{"formula": "Cs2SiClBr5", "sg": "I4mm", "xc": "hybrid DFT (HSE06)", "minimum optical phonon frequency ω_min at the Γ point (imaginary modes negative) [1/cm]": 32.59}
{"formula": "ScZr2MgN", "sg": "P4/mmm", "xc": "HISS", "minimum optical phonon frequency ω_min at the Γ point (imaginary modes negative) [1/cm]": 198.8}
{"formula": "ordered Hf₀.₇₅Zr₀.₂₅GeSb", "sg": "I4mm", "case": "pressurized to 4 GPa", "xc": "DFT (PBEsol)", "minimum optical phonon frequency ω_min at the Γ point (imaginary modes negative) [1/cm]": 92.12}
{"formula": "MoTa₃W₂", "sg": "P2/m", "xc": "DFT (PBEsol)", "minimum optical phonon frequency ω_min at the Γ point (imaginary modes negative) [1/cm]": 99.47}
{"formula": "BaB2HfO6", "sg": "R-3", "xc": "PET-MAD-S 1.6 (machine-learned potential)", "minimum optical phonon frequency ω_min at the Γ point (imaginary modes negative) [1/cm]": 69.49}
{"formula": "NaCl2", "sg": "C2/m", "xc": "DFT (PBEsol)", "minimum optical phonon frequency ω_min at the Γ point (imaginary modes negative) [1/cm]": 49.96}
{"formula": "MoPt₂Zn", "sg": "P4/mmm", "case": "in the MoRh₂Zn lattice", "xc": "PET-OMat-S (machine-learned potential)", "minimum optical phonon frequency ω_min at the Γ point (imaginary modes negative) [1/cm]": 104.2}
{"formula": "Se₄Sn₃Te₂", "sg": "P3̄m1", "case": "ε = +1.6% along [112̄0], all other strain components zero", "xc": "rVV10", "minimum optical phonon frequency ω_min at the Γ point (imaginary modes negative) [1/cm]": 17.69}
{"formula": "Heusler AlCo₂V", "xc": "DFT (PBEsol)", "minimum optical phonon frequency ω_min at the Γ point (imaginary modes negative) [1/cm]": 228.6}
{"formula": "ordered Cd₀.₇₅Hg₀.₂₅Te", "sg": "R3m", "case": "uniaxial strain ∥ [11̄00]: +0.75%", "xc": "DFT (r2SCAN)", "minimum optical phonon frequency ω_min at the Γ point (imaginary modes negative) [1/cm]": 19.56}
{"formula": "Pt2CoAl3", "sg": "P4/mmm", "case": "+0.75% uniaxial strain along [110]", "xc": "DFT (r2SCAN)", "minimum optical phonon frequency ω_min at the Γ point (imaginary modes negative) [1/cm]": 51.29}
{"formula": "Be₆OS₅", "sg": "P31m", "case": "(0001)-plane biaxial strain: -0.8%", "xc": "DFT (r2SCAN)", "minimum optical phonon frequency ω_min at the Γ point (imaginary modes negative) [1/cm]": 182.4, "orientationally averaged electronic relative permittivity ε_r,∞": 4.899, "directionally averaged long-wavelength refractive index": 2.213, "birefringence Δn (n_e − n_o)": 0.021}